DFT results

According to r²SCAN+rVV10 with HSE06 band edges, Ce on Cd's site in Mg2Cd2Te3Se in C2 (remark: further charges may be stable) has a transition level ε(0/+1) measured from the VBM of 2.18 eV and a transition level ε(0/+1) measured down from the CBM of 0.14 eV.
At the r²SCAN with HSE06 band edges level, Sb vacancy in Sr2ScSbO6 in P21/c (remark: further charges may be stable) shows a transition level ε(-1/+3) measured from the VBM of 1.79 eV, a transition level ε(-1/+3) measured down from the CBM of 3.92 eV, a transition level ε(-4/-1) measured from the VBM of 2.15 eV, a transition level ε(-4/-1) measured down from the CBM of 3.56 eV, a transition level ε(-5/-4) measured from the VBM of 2.34 eV and a transition level ε(-5/-4) measured down from the CBM of 3.37 eV.
At the HSE06 level, interstitial O in In6MoO12 in R-3 shows a transition level ε(+2/+3) measured from the VBM of 0.96 eV, a transition level ε(+2/+3) measured down from the CBM of 2.71 eV, a transition level ε(+1/+2) measured from the VBM of 1.30 eV, a transition level ε(+1/+2) measured down from the CBM of 2.37 eV, a transition level ε(0/+1) measured from the VBM of 1.66 eV and a transition level ε(0/+1) measured down from the CBM of 2.01 eV.
According to HSE06, a Fe atom occupying an Al lattice site in delafossite silver aluminium oxide in R-3m has a transition level ε(-1/0) measured from the VBM of 2.72 eV and a transition level ε(-1/0) measured down from the CBM of 0.09 eV.